{"formula": "gaseous C2F5COF", "case": "name: pentafluoropropionyl fluoride", "xc": "binary-encounter-Bethe (BEB) theory on Hartree-Fock orbitals with an ωB97M-V threshold", "remark": "not checked against measurements", "⟨σ_ion v⟩ for Maxwellian electrons at kT_e = 2 eV [m³/s]": 1.8e-17, "⟨σ_ion v⟩ for Maxwellian electrons at kT_e = 3 eV [m³/s]": 2.7e-16, "⟨σ_ion v⟩ for Maxwellian electrons at kT_e = 5 eV [m³/s]": 3.5e-15, "⟨σ_ion v⟩ for Maxwellian electrons at kT_e = 10 eV [m³/s]": 3.3e-14}
{"formula": "gaseous SiFBr2", "case": "name: dibromofluorosilyl radical", "xc": "binary-encounter-Bethe (BEB) theory on Hartree-Fock orbitals with an ωB97M-V threshold", "remark": "not checked against measurements", "⟨σ_ion v⟩ for Maxwellian electrons at kT_e = 2 eV [m³/s]": 2.9e-16, "⟨σ_ion v⟩ for Maxwellian electrons at kT_e = 3 eV [m³/s]": 2.4e-15, "⟨σ_ion v⟩ for Maxwellian electrons at kT_e = 5 eV [m³/s]": 1.6e-14, "⟨σ_ion v⟩ for Maxwellian electrons at kT_e = 10 eV [m³/s]": 8e-14}
{"formula": "gaseous Ni(NMe2)", "case": "name: (dimethylamido)nickel", "xc": "binary-encounter-Bethe (BEB) theory on Hartree-Fock orbitals with an ωB97M-V threshold", "remark": "not checked against measurements; its ionization threshold is unsure; Hartree-Fock's electronic state may differ from DFT's", "⟨σ_ion v⟩ for Maxwellian electrons at kT_e = 2 eV [m³/s]": 1e-15, "⟨σ_ion v⟩ for Maxwellian electrons at kT_e = 3 eV [m³/s]": 5e-15, "⟨σ_ion v⟩ for Maxwellian electrons at kT_e = 5 eV [m³/s]": 2.2e-14, "⟨σ_ion v⟩ for Maxwellian electrons at kT_e = 10 eV [m³/s]": 8.8e-14}
{"formula": "gaseous OsH3", "case": "name: osmium trihydride", "xc": "binary-encounter-Bethe (BEB) theory on Hartree-Fock orbitals with an ωB97M-V threshold", "remark": "not checked against measurements; Hartree-Fock's electronic state may differ from DFT's", "⟨σ_ion v⟩ for Maxwellian electrons at kT_e = 2 eV [m³/s]": 3.3e-16, "⟨σ_ion v⟩ for Maxwellian electrons at kT_e = 3 eV [m³/s]": 2.4e-15, "⟨σ_ion v⟩ for Maxwellian electrons at kT_e = 5 eV [m³/s]": 1.4e-14, "⟨σ_ion v⟩ for Maxwellian electrons at kT_e = 10 eV [m³/s]": 6.4e-14}
{"formula": "gaseous In(NCO)", "case": "name: (isocyanato)indium", "xc": "binary-encounter-Bethe (BEB) theory on Hartree-Fock orbitals with an ωB97M-V threshold", "remark": "not checked against measurements", "⟨σ_ion v⟩ for Maxwellian electrons at kT_e = 2 eV [m³/s]": 2.5e-16, "⟨σ_ion v⟩ for Maxwellian electrons at kT_e = 3 eV [m³/s]": 1.9e-15, "⟨σ_ion v⟩ for Maxwellian electrons at kT_e = 5 eV [m³/s]": 1.1e-14, "⟨σ_ion v⟩ for Maxwellian electrons at kT_e = 10 eV [m³/s]": 5.5e-14}
{"formula": "gaseous SiClBrI2", "case": "name: bromochlorodiiodosilane", "xc": "binary-encounter-Bethe (BEB) theory on Hartree-Fock orbitals with an ωB97M-V threshold", "remark": "not checked against measurements", "⟨σ_ion v⟩ for Maxwellian electrons at kT_e = 2 eV [m³/s]": 6.4e-16, "⟨σ_ion v⟩ for Maxwellian electrons at kT_e = 3 eV [m³/s]": 5.2e-15, "⟨σ_ion v⟩ for Maxwellian electrons at kT_e = 5 eV [m³/s]": 3.2e-14, "⟨σ_ion v⟩ for Maxwellian electrons at kT_e = 10 eV [m³/s]": 1.6e-13}
{"formula": "gaseous SnH3", "case": "name: tin trihydride", "xc": "binary-encounter-Bethe (BEB) theory on Hartree-Fock orbitals with an ωB97M-V threshold", "remark": "not checked against measurements", "⟨σ_ion v⟩ for Maxwellian electrons at kT_e = 2 eV [m³/s]": 3.9e-16, "⟨σ_ion v⟩ for Maxwellian electrons at kT_e = 3 eV [m³/s]": 2.4e-15, "⟨σ_ion v⟩ for Maxwellian electrons at kT_e = 5 eV [m³/s]": 1.3e-14, "⟨σ_ion v⟩ for Maxwellian electrons at kT_e = 10 eV [m³/s]": 5.3e-14}
{"formula": "gaseous Sr(allyl)2", "case": "name: bis(allyl)strontium", "xc": "binary-encounter-Bethe (BEB) theory on Hartree-Fock orbitals with an ωB97M-V threshold", "remark": "not checked against measurements", "⟨σ_ion v⟩ for Maxwellian electrons at kT_e = 2 eV [m³/s]": 2e-15, "⟨σ_ion v⟩ for Maxwellian electrons at kT_e = 3 eV [m³/s]": 9.8e-15, "⟨σ_ion v⟩ for Maxwellian electrons at kT_e = 5 eV [m³/s]": 4.2e-14, "⟨σ_ion v⟩ for Maxwellian electrons at kT_e = 10 eV [m³/s]": 1.7e-13}